Calculated properties

Crystal & Symmetry & Case & Method & Remark & Result & experimental value \\
\hline
K$_6$O & P6$_3$/m & - & r2SCAN & - & imaginary part of the interband dielectric function averaged over 800–2500 nm 3.1; average C$_{abs}$/V of a small sphere in water (λ = 700–1350 nm) 67.1 μm² per μm³; average C$_{abs}$/V of a small sphere in water (λ = 400–700 nm) 24.5 μm² per μm³ & - \\
Ti$_3$Nb$_2$CN$_4$ & R$\bar{3}$m & - & r2SCAN & - & elastic shear modulus 191 GPa; modulus of elasticity 473 GPa & - \\
K2MgSiTe4 & I-42m & - & r2SCAN+rVV10 & - & ΔH$_f$ -0.9 eV per atom & - \\
SiAsH & R3m & (11$\bar{2}$0)-oriented surface & r2SCAN+rVV10 & - & surface formation energy 0.8 J/m^2 & - \\
Nb$_3$V$_2$O$_6$ & P6$_3$/mcm & - & r2SCAN+U & - & ΔH$_f$ -2.3 eV per atom & - \\
ordered AuCd$_{0.75}$Zn$_{0.25}$ & P4/mmm & - & r2SCAN & - & cell volume per atom 18 Å^3/atom & - \\
Ag$_3$AuGa$_4$Te$_8$ & Pc & - & r2SCAN+rVV10 & - & cell volume per atom 30 Å^3/atom & - \\
Sc3MgC & Pm-3m & - & r2SCAN & the magnetic order is undecided & maximum on-site magnetic moment 0.15 μB; magnetisation μ$_{0M}$ 0.11 T; absolute spin polarisation at the Fermi level 24 % & - \\
CuHgCdInTe4 & I-4 & temperature: 600, bands: hse06, carriers: holes, doping: 19 & strained cells' levels (r2SCAN, without spin-orbit coupling) & - & deformation potential E$_{def}$ of the valence band 2.3 eV & - \\
Fe$_2$RuTe$_6$ & P$\bar{3}$1m & - & PBEsol & - & total magnetic moment per atom 0.0 μB per atom & - \\
AgAlSi$_2$As$_2$P$_2$ & P$\bar{4}$ & (102)-oriented surface & r2SCAN & may be polar & surface formation energy 0.7 J/m^2 & - \\
Li3TaTe4 & P-43m & (310) surface & r2SCAN+rVV10 & may be polar & surface formation energy 0.3 J/m^2 & - \\
SnSe & Pnma & carriers: electrons, per-atom: 0.05 & r2SCAN & - & T$_c$ at 0.05 e/atom electron doping (r2SCAN) 1.9 K; anisotropic T$_c$ at a doping of 0.05 electrons per atom (r2SCAN) 2.3 K; e-ph coupling parameter for 0.05 excess electrons per atom using the r²SCAN functional 0.55; α²F-weighted log-average phonon energy from r2SCAN with 0.05 excess electrons per atom 10.0 meV & - \\
Hf$_2$Co & I4/mcm & nonmagnetic calculation & r2SCAN & - & ρ 12.95 g cm⁻³; E$_{coh}$ 6.02 eV per atom; DOS(E$_F$) 0.968 per eV per atom & - \\
Tl$_2$Sb$_2$O(PO$_4$)$_2$ & P$\bar{1}$ & - & r2SCAN & - & calculated direct band gap 3.08 eV & - \\
WMoO6 & P-1 & - & r2SCAN+U, of the electrons alone, at long wavelengths & - & refr. index 2.319; optical anisotropy Δn 0.375 & - \\
OsBe & P$\bar{6}$m2 & - & r2SCAN & - & total magnetic moment per atom 0.0 μB per atom & - \\
CdSbAs & I2$_1$2$_1$2$_1$ & temperature: 600, bands: hse06, carriers: electrons, doping: 19 & strained cells' stresses (r2SCAN+rVV10) & - & longitudinal elastic constant supplied to AMSET 67 GPa & - \\
rock-salt YS & Fm$\bar{3}$m & - & r2SCAN & - & total magnetic moment per atom 0.0 μB per atom & - \\
ZnP$_2$O$_6$ & Cc & - & HSE06 & - & ΔH$_f$ -2.2 eV per atom & ZnP2O6 (phase not stated): formation enthalpy = -497.9 kcal/mol (single crystal, 298.15 K) \\
ZnO & - & temperature: 300 & HSE06 & - & BTE-predicted c-direction phonon thermal conductivity κ$_{ph}$ at 300 K in HSE06 58.54 W/m·K & thermal conductivity = 54 W/(m K) (single crystal, along c, 300 K) \\
BaNiC$_2$ & P4$_1$ & temperature: 300 & r2SCAN+rVV10 & - & phonon thermal conductivity κ$_{ph}$ in the direction where it is highest, from the Boltzmann equation with r2SCAN at 300 K 3.51 W/m·K; directionally averaged lattice thermal conductivity κ$_l$ at 300 K for a monoisotopic composition (Peierls–Boltzmann equation, r2SCAN) 2.68 W/m·K; four-phonon (4ph) share of scattering among the phonons responsible for heat transport at 300 K from the Peierls–Boltzmann equation in r2SCAN 11.5 %; r2SCAN BTE mean free path Λ$_{50}$ at 50% thermal conductivity accumulation at 300 K 25.5 nm; lattice thermal conductivity along the a axis at 300 K from the Boltzmann transport equation with r2SCAN 2.21 W/m·K; lattice thermal conductivity along the b axis at 300 K (BTE, r2SCAN) 2.21 W/m·K & - \\
Si$_2$O$_3$Se & Ima2 & - & an optimally tuned hybrid (PBE-based) & - & tuned short-range Hartree–Fock exchange fraction 49.9 %; spatial spread of the Wannier orbital on which the hybrid functional is tuned 3.02 Å² & - \\
Sn$_{17}$Ge$_6$ & I$\bar{4}$3m & temperature: 300 & Boltzmann equation in r2SCAN & - & average κ$_L$ at 300 K (BTE, r2SCAN) 7.48 W/m·K; smallest principal value of the lattice thermal conductivity tensor at 300 K from the Boltzmann transport equation with r²SCAN 7.48 W/m·K; max/min LTC anisotropy at 300 K (DFT-r2SCAN + BTE) 1.00; r2SCAN BTE mode-averaged phonon linewidth normalized by frequency at 300 K 0.84 %; r2SCAN BTE coherent share of κ$_{lat}$ at 300 K 2.07 % & - \\